Calculated properties

Ag2O11Ta4 in R-3c, #167, gap: own, wavelength: 589, thickness: 500 / r2SCAN with independent particles and r2SCANh's gap, at 589 nm / refractive index at 589 nm, if that lies below the direct gap 2.31 / birefringence at 589 nm, if that lies below the direct gap 0.107